{"compound": "amorphous In-Ga-Zn oxide (In:Ga:Zn = 2:3:1)", "system": "36 Ga atoms, defect-free, quenched sample 3", "method": "DFT-r2SCAN", "remark": "not checked against measurements; a learned potential made the glass", "σ of the initial-state Ga 1s CLS over atoms [eV]": 0.27, "initial-state min(EB) − ⟨EB⟩ for Ga 1s [eV]": -0.58, "highest Ga 1s binding energy shift from the atoms' average in the initial-state approximation [eV]": 0.55}